Computed values

- rutile-phase TiO2 with 1 substitutional Ce on the Ti sublattice per 8-formula-unit supercell, stress-free, space group P1, the ideal rutile cell's axes a ≤ b: DFT-LDA (remark: not checked against measurements) a-axis lattice constant 4.623 Å, cell parameter along the b axis 4.624 Å, unit-cell dimension c 3.012 Å, unit-cell volume per formula unit (V/Z) 32.17 Å³, maximum deviation of the cell angles from 90° 1.6 °